Simulation summary

compound	system	theory	remark	defect-induced C 1s core-level binding-energy shift without final-state effects, for an individual atom 1.4 Å from the defect centre [eV]	defect-induced C 1s core-level binding-energy shift without final-state effects, for an individual atom 1.7 Å from the defect centre [eV]	defect-induced C 1s core-level binding-energy shift without final-state effects, for an individual atom 2.1 Å from the defect centre [eV]	defect-induced C 1s core-level binding-energy shift without final-state effects, for an individual atom 2.6 Å from the defect centre [eV]	initial-state contribution to the defect-induced Si 2p binding-energy shift ΔE_B of an individual atom 2.8 Å from the defect center (algebraically lower of 2 distinct shifts at that distance) [eV]	initial-state Si 2p core-electron binding energy shift (ΔCEBE) induced by the defect on one atom lying 2.8 Å from its centre, the higher in value of 2 classes at that radius [eV]
4H-SiC with SiO2 films on its polar faces (model 4)	regular C-C bond with added 2 F (charge +1; spin moment 1 μB; 0.1 Å into the 4H-SiC from the interface at the Si face (0001) of 4H-SiC; nearest its centre are F at 1.3 Å, C at 1.4 Å and C at 1.7 Å) in a stack	PBEsol on HSE06 geometries	atoms' shifts narrowly missed their lab check; one small model of the interface; the passivant doesn't stay bonded at the defect; a bond of the stack has broken; the named bond stays whole, and another breaks	1.49	1.09	1.12	0.81	0.69	0.84